First-principles data

Calculations on Co2RhS4 in Imma with r²SCAN yield a hole mass (along a) of 0.83 m_e, a hole mass (along b) of 1.1 m_e and a hole mass (along c) of 1.8 m_e.
With r²SCAN, we obtain for Pd5ZnAl4 in P4/mmm, #123 a reflectance (450 nm) of 20 %, a reflectance (550 nm) of 62 %, a reflectance (633 nm) of 85 % and a reflectance (650 nm) of 88 %.
Calculations on Th2AmAs3 in Immm, #71 with r2SCAN+rVV10 yield a mean Bader basin volume (Th) of 23.5 Å³, a mean Bader basin volume (Am) of 22.4 Å³ and a mean Bader basin volume (As) of 30.8 Å³.
With r²SCAN, we obtain for NiPdPtCu in I-4m2, #119 a field gradient Vzz (Ni) of 4.57 ×10²¹ V/m², a field gradient's asymmetry (Ni) of 0.00, a quadrupole coupling size (Ni) of 17.9 MHz, a highest NQR line (Ni) of 8.95 MHz, a field gradient Vzz (Pd) of 2.79 ×10²¹ V/m² and a field gradient's asymmetry (Pd) of 0.00.
Calculations on CsRbNbCl6 in P-31c, #163 with r2SCAN+rVV10 yield a site moments (Nb) of 0.64 μB.
With r²SCAN, we obtain for the 99Ru nuclear gamma resonance (NGR) spectrum of TiRuAs in P-62m, #189 an isomer shift against Ru metal (Ru) of -0.44 mm/s, a quadrupole coupling (Ru) of -0.24 mm/s, a field gradient Vzz (Ru) of -3.06 ×10²¹ V/m² and a field gradient's asymmetry (Ru) of 0.76.
Calculations on BaNi(SeO3)2 in C2/c, #15 with r2SCAN+U yield a mean Bader basin volume (Ba) of 25.0 Å³, a mean Bader basin volume (Ni) of 10.3 Å³, a mean Bader basin volume (Se) of 14.7 Å³ and a mean Bader basin volume (O) of 15.9 Å³.
Calculations on CsCaAlF6 in Imma, #74 with r²SCAN yield a distance to the next valence band of 0.00 eV.
With r²SCAN, we obtain for BaCaTc2O8 in P-3m1, #164 a nearest neighbours (Tc–O) of 1.75 Å, a nearest neighbours (Ca–O) of 2.32 Å and a nearest neighbours (Ba–O) of 2.78 Å.
Calculations on PrNi9In2 in P4/mbm, #127 with r²SCAN yield a states at the Fermi level per eV per atom of its element (Pr 5d) of 0.35, a states at the Fermi level per eV per atom of its element (Ni 3d) of 0.80, a states at the Fermi level per eV per atom of its element (In 5s) of 0.061 and a states at the Fermi level per eV per atom of its element (In 5p) of 0.26.
Calculations on Sr3InN3 in P6_3/m, #176 with r²SCAN yield a hole mass (in the ab plane) of 6.8 m_e and a hole mass (along c) of 0.54 m_e.
Calculations on C14H12N2O2 in Pc, #7 with r2SCAN+rVV10 yield an electron density of states mass of 8.2 m_e, an effective density of conduction states at 300 K of 5.8e+20 per cm³, a distance to the next conduction band of 0.00 eV, a hole mass of 7.3 m_e, a hole density of states mass of 6.7 m_e and an effective density of valence states at 300 K of 4.4e+20 per cm³.
With r²SCAN, we obtain for YAc(CN2)3 in R3, #146 a nearest neighbours (C–N) of 1.22 Å, a nearest neighbours (Y–N) of 2.33 Å and a nearest neighbours (Ac–N) of 2.61 Å.
With r2SCAN+U, we obtain for Na2TlCrF8 in Cmmm an electron effective mass of 1.10 m_e.
Calculations on BaFe2P2 in I4/mmm, #139 with r²SCAN yield a states at the Fermi level per eV per atom of its element (Ba 5d) of 0.13, a states at the Fermi level per eV per atom of its element (Fe 3d) of 0.18 and a states at the Fermi level per eV per atom of its element (P 3p) of 0.043.
With r2SCAN+U, we obtain for SrTiF5 in C2/c, #15 an energy above hull of 31 meV/atom and a density of 4.12 g/cm³.